DFT results

We ran PW91 on NbRuB in P-62m (-3% uniaxial strain along [11-20]) and found that its density of electronic states g(E) within roughly 0.2 eV on either side of the Fermi level is 0.623 states/eV per atom.
We ran RPBE on ferrite (Fe) and found that its density of electronic states g(E) within roughly 0.2 eV on either side of the Fermi level is 0.988 states/eV per atom, its average Fermi velocity is 3.779 10⁵ m/s, its spin polarisation near the Fermi level is 42.29 % and its largest on-site spin moment is 2.306 Bohr magnetons. Experimentally, Fe (Im-3m) has an ordered moment of 2.22 μB (bcc, for Fe, polarised neutron diffraction).
When TiMo₂CrB₄ in #38 is calculated with GGA-PBEsol, the density of electronic states g(E) within roughly 0.2 eV on either side of the Fermi level is 0.569 states/eV per atom, the largest on-site spin moment is 0.001 Bohr magnetons and the spin polarisation near the Fermi level is 8.50 %.
We ran GGA-PBE on Si2CGe in P-4m2 and found that its density of electronic states g(E) within roughly 0.2 eV on either side of the Fermi level is 0.199 states/eV per atom.
When Cu3Au-type TiPt₃ (biaxial ε∥ = +1.2%, (001) plane) is calculated with LDA, the density of electronic states g(E) within roughly 0.2 eV on either side of the Fermi level is 0.418 states/eV per atom and the average Fermi velocity is 2.557 10⁵ m/s.
We ran GGA-PBEsol on SnSiGe2 in Fmm2 (+2% biaxial strain in the (001) plane) and found that its density of electronic states g(E) within roughly 0.2 eV on either side of the Fermi level is 0.080 states/eV per atom, its strain-induced change in total energy is 6.239 meV atom⁻¹ and its ⟨σ∥⟩ (tension positive) is 1.883 GPa.
When CoPd₃Ni₂ in #38 is calculated with GGA-PBE, the density of electronic states g(E) within roughly 0.2 eV on either side of the Fermi level is 1.444 states/eV per atom, the spin polarisation near the Fermi level is -78.65 % and the largest on-site spin moment is 2.039 Bohr magnetons.
We ran LDA (VWN) on Zr₂PtCu in #123 and found that its density of electronic states g(E) within roughly 0.2 eV on either side of the Fermi level is 0.977 states/eV per atom.